DFT results

fluorinated monoclinic HfO2(-111), with 18.3 F per nm², recoil ejection of HfF from the surface, kick 25° from the outward normal at a random open azimuth to the group HfF as a whole, which has 3 Hf-O and 4 Hf-F bonds to the surface and whose Hf lies 1.78 Å below the highest atom, 1.31 nm² cell at 0 K; RPBE on r2SCAN geometries (remark: not checked against measurements); frozen-atom removal energy (to take neutral HfF far away with every atom frozen): 17.59 eV
(-111) face of bare monoclinic ZrO2, ordered monolayer of the thiol C7H8S (R-SH → RS* + H*, R = benzyl, H* on a surface anion), 2.25 molecules per nm², 1 per cell; BEEF-vdW on rev-vdW-DF2 geometries (remark: this kind of calculation missed its lab check; such changes were mostly too negative); change in work function on coating (the step in the vacuum level, with no band bending): -0.41 eV
silicon-rich hydrogenated amorphous silicon nitride (SiN:H) with 13% H (modelled as Si52N56H16), one triplet O2 molecule, at one cell's lowest site, centred 2.16 Å from the nearest atom of the undisturbed glass, closest contact O to H 2.08 Å; rev-vdW-DF2 on r2SCAN+rVV10 geometries (remark: not checked against measurements; the glass is a bond-switching model; the search can miss sites where the gas takes an electron or reacts); solution energy (from the free gas, negative if bound): -0.03 eV
gallium arsenide (F-43m), ordered Al-for-Ga substitution (1 per 8 Ga sites), neutral Ga7AlAs8 cell of symmetry F-43m, in shear on (111) along [11-2], other stresses relaxed; RPBE; true shear stress (at 21% shear strain): 4.64 GPa; true shear stress (at 24.5% shear strain): 4.98 GPa; true shear stress (at 28% shear strain): 5.20 GPa; true shear stress (at 31.5% shear strain): 5.31 GPa; true shear stress (at 35% shear strain): 5.27 GPa; true shear stress (at 38.5% shear strain): 5.15 GPa
HCl-modified a-InGaZnO4 (6.0 HCl per nm² added to the bare surface), recoil ejection of GaCl from the surface, kick along the outward normal to the group GaCl as a whole with ligands that it shared with its neighbours, which has 4 Ga-O and 1 Cl-Zn bonds to the surface and whose Ga lies 3.52 Å below the highest atom, 1.16 nm² cell at 0 K; r2SCAN meta-GGA (remark: a learned potential made the glass); mean Bader charge of the Zn bonded to it (before the kick): 1.19 e
interstitial H near the interface of SiO2 on relaxed Si0.25Ge0.75(001), 2.8 Å into the amorphous SiO2 from interface 2, bonded to 1 Ge at charge +1, bonded to 1 H at charge -1; r2SCAN meta-GGA (remark: one site in one model; shallow levels aren't counted; the defect moves or rebonds away from this site); stable charge with the Fermi level at the VBM of Si0.25Ge0.75: 0.00 e; stable charge with the Fermi level at the CBM of Si0.25Ge0.75: -1 e
wurtzite aluminum nitride (P63mc), Pt substitutional on Al (Pt(Al)), charge +1, spin 1, about C3v symmetry, nucleus: Pt with 4 N at 2.03 to 2.05 Å, part of the defect and with the most spin; DD-PBE0 on HSE06 geometries (remark: transition-metal guests' couplings missed their lab check; the orbital term is left out, and may be large); axial ¹⁹⁵Pt hyperfine coupling b (A∥ = a + 2b): -238 MHz
P42/nmc-phase HfO2 whose cation sites are 6.25% K and whose O sites are 4.69% vacant, the vacancies compensating the dopant, stress-free, one quasi-random Hf30K2O61 cell; r2SCAN+rVV10 (remark: the tetragonal cell is distorted, and is tetragonal only on average); volume per cation site: 33.39 Å³